First-principles data

| compound | case | method | remark | result |
|---|---|---|---|---|
| non-crystalline SiO2 with 4.1 surface OH groups per square nanometer | reaction [C7H17NO2Si]H* + MoO2Cl2 → [C7H17NO2Si]MoO2Cl* + HCl at a full inhibitor layer of (3-aminopropyl)triethoxysilane (bound by APTES + H* → SiC7H18NO2* + C2H6O; 1.4 per nm²), cell footprint 1.45 nm², gas pressure set to 10 Pa | transition-state theory on HSE06-D3(BJ)//r2SCAN+rVV10 | not checked against measurements; one patch of a glass that a learned potential made; the slab has a lower form; with estimated vibrations | log10 of the rate constant of the reaction from the adsorbed state in s⁻¹ (400 °C) 4.6 |
| non-crystalline Si3N4 with 4.3 surface NH2 and 4.3 surface NH per square nanometer | reaction [C11H19O2]* + Ru(EtCp)2 → EtCp* + [C11H19O2]Ru(EtCp) (Ru(EtCp)2 = bis(ethylcyclopentadienyl)ruthenium) at a full inhibitor layer of 2,2,6,6-tetramethyl-3,5-heptanedione (enol) (bound by Hthd + NH2* → C11H19O2* + NH3; 1.7 per nm²), cell footprint 1.16 nm², gas pressure set to 10 Pa | transition-state theory on optB88-vdW//r2SCAN+rVV10 | not checked against measurements; from a constrained structure, not a true saddle; its edge-sharing tetrahedra may be unusually reactive; one patch of a glass that a learned potential made; the slab has a lower form; with estimated vibrations | log10 of the rate constant of the reaction from the adsorbed state in s⁻¹ (250 °C) -87.4 |
| non-crystalline Al2O3 with 7.2 surface OH groups per square nanometer | reaction [C5H7O2]* + Hf(NMe2)4 → NMe2* + [C5H7O2]Hf(NMe2)3* (Hf(NMe2)4 = tetrakis(dimethylamido)hafnium) at a full inhibitor layer of acetylacetone (enol) (bound by Hacac + OH* → C5H7O2* + H2O; 3.6 per nm²), cell footprint 1.11 nm², gas pressure set to 10 Pa | transition-state theory on ωB97M-V//r2SCAN+rVV10 | not checked against measurements; a higher saddle may lie on the way; from a constrained structure, not a true saddle; one patch of a glass that a learned potential made; the slab has a lower form; with estimated vibrations | log10 of the rate constant of the reaction from the adsorbed state in s⁻¹ (250 °C) 0.3 |
| bare ruthenium(0001) | reaction Ru(PhEt)(Et-chd) → Ru(PhEt)* + Et-chd* (Ru(PhEt)(Et-chd) = (1-ethyl-1,4-cyclohexadiene)(ethylbenzene)ruthenium) at a full inhibitor layer of butanal (bound by butanal → C4H7O* + ½ H2; 3.8 per nm²), cell footprint 1.57 nm², gas pressure set to 10 Pa | transition-state theory on rev-vdW-DF2//r2SCAN+rVV10 | not checked against measurements; a surface atom is drawn up, over an unknown barrier; from a constrained structure, not a true saddle; its electronic state is in doubt; the inhibitors move aside, over an unknown barrier; with estimated vibrations | log10 of the rate constant of the reaction from the adsorbed state in s⁻¹ (250 °C) -37.7 |
| bare tungsten(110) | reaction Hf(OtBu)4 → Hf(OtBu)3* + OtBu* (Hf(OtBu)4 = tetrakis(tert-butoxo)hafnium) at a full inhibitor layer of ethanol (bound by EtOH → C2H5O* + ½ H2; 6.7 per nm²), less one molecule per cell,, cell footprint 1.48 nm², gas pressure set to 10 Pa | transition-state theory on rev-vdW-DF2//r2SCAN+rVV10 | not checked against measurements; a higher saddle may lie on the way; an inhibitor lifts off the surface, over an unknown barrier; from a constrained structure, not a true saddle; includes a rearrangement of the surface; the inhibitors move aside, over an unknown barrier; the reference layer relaxed to a lower form; with estimated vibrations | log10 of the rate constant of the reaction from the adsorbed state in s⁻¹ (250 °C) -9.4 |